Simulation summary

A neutral Sb vacancy in In4N2AsSb in Pmm2 (32-atom cell) was studied in r²SCAN, where its density of states within about 0.4 eV of the Fermi level equals 0.211 states/eV per atom. HfSeTe in Cm was studied in rVV10, where its density of states within about 0.4 eV of the Fermi level equals 0.218 states/eV per atom. Pb2ZnRh4Fe in P4/mmm was studied in vdW-DF-cx, where its density of states within about 0.4 eV of the Fermi level equals 0.694 states/eV per atom, its spin polarisation near the Fermi level equals -53.01 % and its largest spin moment on one atom equals 3.083 μB. Within r²SCAN, a neutral Cr-on-Cu antisite (Cr(Cu)) in CuPt6Cr in Fm-3m (32-atom supercell) is found to have a density of states within about 0.4 eV of the Fermi level of 1.073 states/eV per atom, a spin polarisation near the Fermi level of 26.46 % and a largest spin moment on one atom of 3.215 μB. Hf substituting for Zr (Hf(Zr)) in Al5Ni2Zr in I4/mmm (1 of 5 replaced) was studied in r²SCAN, where its density of states within about 0.4 eV of the Fermi level equals 0.298 states/eV per atom. NiCo5Mn6 in Immm was studied in r²SCAN, where its density of states within about 0.4 eV of the Fermi level equals 0.687 states/eV per atom, its spin polarisation near the Fermi level equals 71.51 % and its largest spin moment on one atom equals 3.230 μB. Gd3ScCu16Ga4 in P-43m was studied in GGA-PBEsol, where its density of states within about 0.4 eV of the Fermi level equals 0.236 states/eV per atom, its spin polarisation near the Fermi level equals -2.93 % and its largest spin moment on one atom equals 6.785 μB. Within GGA-PBEsol, Cr substituting for Cu (Cr(Cu)) in Cu3Au-type Cu3Pd (1 of 24 replaced) is found to have a density of states within about 0.4 eV of the Fermi level of 0.411 states/eV per atom, a spin polarisation near the Fermi level of 18.14 %, a net spin moment of the cell of 3.185 μB and a largest spin moment on one atom of 2.939 μB. A neutral Ti monovacancy (V(Ti)) in MoTiS2Se2 in P3m1 (24-atom supercell) was studied in HSE12 (remark: doubtful: the cell, or its vacuum, may be too small for this result), where its density of states within about 0.4 eV of the Fermi level equals 0.004 states/eV per atom. Within GGA-PBEsol, Al4Ca5 in C2/m is found to have a density of states within about 0.4 eV of the Fermi level of 0.759 states/eV per atom. Within r²SCAN, V substituting for Ti in Ti2AlC MAX phase in P63/mmc (1 in 16) is found to have a density of states within about 0.4 eV of the Fermi level of 0.372 states/eV per atom. Within r²SCAN, O substituting for N (O(N)) in PtRhSr2N in P4/mmm (16.7% O substitution) is found to have a density of states within about 0.4 eV of the Fermi level of 0.300 states/eV per atom. Sn substituting for In (Sn(In)) in InNb3 in P4/mmm (1 of 8 replaced) was studied in GGA-PBEsol, where its density of states within about 0.4 eV of the Fermi level equals 0.665 states/eV per atom. Within r²SCAN, P substituting for Pt in PtTe in R-3m (1 in 14) is found to have a density of states within about 0.4 eV of the Fermi level of 0.461 states/eV per atom. Within r²SCAN, a neutral Pd monovacancy (v(Pd)) (site 2 of 5) in AlPd14V in P4/mmm (32-atom supercell) is found to have a density of states within about 0.4 eV of the Fermi level of 1.095 states/eV per atom, a spin polarisation near the Fermi level of 21.60 %, a net spin moment of the cell of 0.898 μB and a largest spin moment on one atom of 1.667 μB. Within GGA-PBEsol, ZnNb4C2P in Amm2 is found to have a density of states within about 0.4 eV of the Fermi level of 0.333 states/eV per atom. ditungsten trinitride in Cm was studied in vdW-DF-cx (remark: doubtful: the average over energy may be far from the value at the Fermi level itself, and can even change the other way), where its density of states within about 0.4 eV of the Fermi level equals 0.111 states/eV per atom. Ca2Zn3Al in P63/mmc was studied in HSE, where its density of states within about 0.4 eV of the Fermi level equals 0.301 states/eV per atom. Within WC, Sn8AgAu6 in R-3 is found to have a density of states within about 0.4 eV of the Fermi level of 0.396 states/eV per atom. Mo4W2C5Si in P3m1 was studied in HSE, where its density of states within about 0.4 eV of the Fermi level equals 0.247 states/eV per atom. Within BEEF-vdW, Na substituting for Zr (Na(Zr)) (8-fold site) in AlCuNiZr in P-6m2 (1 of 8 replaced) is found to have a density of states within about 0.4 eV of the Fermi level of 0.601 states/eV per atom. Within r²SCAN+rVV10, Sn6NiPd3 in P21/c is found to have a density of states within about 0.4 eV of the Fermi level of 0.397 states/eV per atom. Neutral interstitial O (O(i)) in GaAg14Ge in Amm2 (32-atom supercell) was studied in HSE, where its density of states within about 0.4 eV of the Fermi level equals 0.228 states/eV per atom. Within r²SCAN, a neutral native Si interstitial (Si(i)) in Hf4SiN3 in P63/mmc (48-atom supercell) is found to have a density of states within about 0.4 eV of the Fermi level of 0.350 states/eV per atom.